Simulation summary

tetragonal ScNb$_2$Mn$_3$ (P4/mmm); SCAN (remark: doubtful: the cells may be in different spin or electronic states, so their differences needn't come from the stated change); magnetic moment: 0.67 Bohr magnetons per atom
orthorhombic Ni$_4$Ag (Immm); BLYP; magnetic moment: 0.42 Bohr magnetons per atom
ScTiCo4 (F-43m), on the lattice of ScHfCo4; WC; magnetic moment: 0.39 Bohr magnetons per atom
tetragonal NaLaVO$_4$ (P4/nmm), uniaxial [001] strain of -2.25%; r2SCAN meta-GGA (remark: not the ground state); magnetic moment: 0.14 Bohr magnetons per atom
tetragonal MgMnCo$_2$ (P4/mmm), biaxially strained by -2.25% in the (001) plane, cell otherwise fixed; HSE03 (remark: doubtful: it relaxed to a cell whose proportions differ from the given one's by over 8%); magnetic moment: 1.88 Bohr magnetons per atom
MgFe2O3 (C2/m); optPBE-vdW (remark: not the ground state); magnetic moment: 0.00 Bohr magnetons per atom
rhombohedral GdLiO$_2$ (R$\bar{3}$m); DFT (PBEsol); magnetic moment: 1.75 Bohr magnetons per atom
FeC2 (Pmmn); r²SCAN+SOC; magnetic moment: 0.64 Bohr magnetons per atom
cubic Fe$_7$Co (Im$\bar{3}$m); DFT (PBEsol); magnetic moment: 2.22 Bohr magnetons per atom
rhombohedral Mg$_2$Co$_3$Ga (R$\bar{3}$m), -2% (0001) biaxial strain; AM05; magnetic moment: 0.63 Bohr magnetons per atom
tetragonal ZrPtCoZn (I$\bar{4}$m2); TPSS; magnetic moment: 0.26 Bohr magnetons per atom
MnCuGa (P63/mmc), +1.6% biaxial strain in the (11-20) plane; HSEsol; magnetic moment: 1.32 Bohr magnetons per atom
Heusler MnPd$_2$Ge; HSE06 hybrid DFT; magnetic moment: 1.13 Bohr magnetons per atom; vs experiment: saturation moment per atom 0.8 μB (L21, spontaneous magnetisation at 4.2 or 5 K)
NiTa2O6 (P42/mnm); r2SCAN meta-GGA; magnetic moment: 0.22 Bohr magnetons per atom
tetragonal FePdCu$_2$ (P4mm); DFT-LDA; magnetic moment: 0.74 Bohr magnetons per atom
C15 NdIr$_2$; r2SCAN meta-GGA; magnetic moment: 1.01 Bohr magnetons per atom; vs experiment: saturation moment per atom 0.49 μB (cubic Laves)